Computed values

1. Ni2B (No. 62), neutral boron interstitial, 24-atom cell: DFT (PBEsol) density of states within about 0.4 eV of the Fermi level 0.478 states/eV per atom